Simulation summary

* Fe6PtPd (C2/m), C2/m order: HSE net magnetization 2.40 μB/atom
* trigonal Ni8AuPdSn2 (P3m1): WC DOS near EF (about ±0.4 eV) 1.222 states/eV per atom
* orthorhombic Cr2CuN (Pmmn): HSE DOS near EF (about ±0.2 eV) 0.594 states/eV per atom
* tetragonal FeTlAl (I4mm): PET-OMat-S (machine-learned potential) ΔEf 0.30 eV/atom
* cubic Laves phase YCo2, +1.6% biaxial strain in the (111) plane, other dimensions held: GGA-PBEsol average nearest-neighbor distance 2.644 Å, minimum distance from Co to its nearest neighbors 2.503 Å, first-shell Co bond distance (max.) 2.530 Å
* rhombohedral Sr3Rh7Cu2 (R-3m): r²SCAN unit cell dimension a 5.376 Å, lattice parameter c 25.54 Å, calculated density 8.654 g cm⁻³, average nearest-neighbor distance 2.710 Å, minimum distance from Rh to its nearest neighbors 2.563 Å, first-shell Rh bond distance (max.) 2.710 Å
* orthorhombic Cu2ZnGeSTe3 (Amm2): r²SCAN volume 25.0 Å³/atom
* hexagonal CrMoP2 (P-6m2), P-6m2 order with 6% unlike pairs: r²SCAN+rVV10 (remark: doubtful: it includes the strain energy of another functional's geometry) total energy minus that of the P-6m2 configuration in which 12% of pairs are unlike 2.944 meV/atom
* Pb4Sn3Te7 (R3m): MS0 (remark: doubtful: it includes the strain energy of another functional's geometry) ΔEf -0.31 eV/atom
* orthorhombic Na4Cu2PSb (Amm2): TASK effective mass of electrons 0.29 m0
* orthorhombic Fe4CoNi2 (Fmm2), +2% biaxial strain in the (001) plane: GGA-PBEsol volume 11.1 Å³/atom
* tetragonal Cu2MnCl4 (I-4): LDA+U net magnetization 0.71 μB/atom
* monoclinic Cu2InAlO4 (P2/m), at 4.5 GPa: GW (G0W0@PBE) calculated minimum vertical band gap 2.514 eV
* U2SbN2 (P-3m1): HSE calculated E_gap 0.00 eV
* Y3PbC (Pm-3m), +0.8% biaxial strain in the (110) plane: HSE DOS near EF (about ±0.2 eV) 0.385 states/eV per atom
* Y2Ni3ZnGe4 (P-4m2), at 16 GPa: r²SCAN volume 14.6 Å³/atom
* tetragonal HfTiIr2Co2Ga2 (P-4m2), on the lattice of HfMnIr2Co2Ga2: HISS DOS near EF (about ±0.2 eV) 0.195 states/eV per atom, DOS spin polarization near EF 99.86 %, largest on-site spin moment 1.600 μ_B
* trigonal TiMo2S8 (P-3m1), on the lattice of ZrMo2S8: rev-vdW-DF2 (remark: doubtful: the gap is so narrow that the bands may be inverted) effective mass of electrons 3.38 m0
* PdAg2CuSn2 (Immm): SevenNet-l3i5 (machine-learned potential) frequency of the lowest Γ-point optical mode (negative values denote imaginary frequencies) 50.49 1/cm
* CrB-type manganese monoboride: WC DOS near EF (about ±0.2 eV) 0.663 states/eV per atom, average electron speed at the Fermi level 2.554 10⁵ m/s, DOS spin polarization near EF 20.79 %, largest on-site spin moment 1.635 μ_B
* rhombohedral nickel ditelluride (NiTe2) (R-3m): LDA DOS near EF (about ±0.2 eV) 0.592 states/eV per atom, average electron speed at the Fermi level 5.063 10⁵ m/s
* ZrWGe (P4/nmm): MS2 (remark: doubtful: it includes the strain energy of another functional's geometry) ΔEf -0.50 eV/atom
* tetragonal Co5Ni4 (I4/mmm): GGA-PBEsol volume 10.4 Å³/atom
* Sc2MnNi (P4/mmm): HSE net magnetization 1.15 μB/atom